Within ωB97X-D3(BJ), gaseous InH2I⁻ (doublet, anion of: dihydridoiodoindium) is found to have a distance between the central In atom and a coordinating H atom of 1.775 Å, an In-I internuclear distance of 2.811 Å, a H-In-H bond angle of 114 deg, a narrowest H–In–I angle of 104 deg and a ∠(H–In–I)_max of 105 deg. Within HSE06 ΔSCF on r²SCAN geometries, an In atom (neighbours O at 2.06, 2.09, 2.12, 2.15 and 2.39 Å; nearest metal In at 3.29 Å; 2.2 Å from the defect) at an O vacancy (charge +2; the missing O was bonded to 2 In and 1 Ga; nearest metals In at 2.2 Å, In at 2.2 Å, Ga at 2.3 Å, Ga at 3.5 Å and Ga at 3.5 Å) in amorphous ternary oxide containing indium and gallium in a mole ratio of 1 to 1 (remark: not checked against measurements; a learned potential made the glass; without the cell's charged background, about 0.2 eV higher per unit of positive charge) is found to have an In 3d core-level shift (CLS) from the mean In binding energy in the pristine film of 0.74 eV.